Calculated properties

We ran HSE06 on a vacancy of Si next to interstitial H in 3C-SiC [F-43m] (3C polytype, charge 0, spin 3/2, about C3v symmetry, nucleus: C with 4 Si at 1.88 to 1.90 Å, 2.91 Å from the atom with the most spin, mean of 3 alike) (remark: a state with opposed spins is lower; not HSE06's ground state) and found that its ¹³C hyperfine A-tensor eigenvalue closest to zero is 4.45 MHz, its intermediate-magnitude principal value of the ¹³C hyperfine tensor is 4.50 MHz, its ¹³C hyperfine principal value A_zz (largest in magnitude) is 9.40 MHz and its core spin-polarisation contribution to the ¹³C Fermi contact term is -1.58 MHz.